Q: What does rev-vdW-DF2 give for cyclo[C(CHCH)CHCHCHCHCH]* → cyclo[C(CHC)CHCHCHCHCH]* + H* on Mo(111) (remark: this method missed its lab check)?
A: The activation barrier relative to the adsorbed reactant is 0.40 eV.

Task: estimate the optB88-vdW//rev-vdW-DF2 result for the reaction Ru(EtCp)2* → Ru(EtCp)* + (EtCp)* on Ru(10-15) (remark: the same calculation in rev-vdW-DF2 missed its lab check).
Answer: activation barrier relative to the adsorbed reactant 0.00 eV and E<sub>TS</sub> relative to the gas-phase reactant -2.86 eV

Task: estimate the r2SCAN+rVV10//rev-vdW-DF2 result for the reaction Rh(CH2CHCHCH2)(Cp)* → Rh(CH2CHCCH2)(Cp)* + H* on Rh(211) (remark: the same calculation in rev-vdW-DF2 missed its lab check; the slab's lower magnetic state isn't used).
Answer: activation barrier relative to the adsorbed reactant 1.00 eV and E<sub>TS</sub> relative to the gas-phase reactant -3.38 eV

Q: What does optB88-vdW//rev-vdW-DF2 give for the reaction IrO(Cp)* → Ir(Cp)* + O* on Ir(211) (remark: the same calculation in rev-vdW-DF2 missed its lab check)?
A: The activation barrier relative to the adsorbed reactant is 0.33 eV.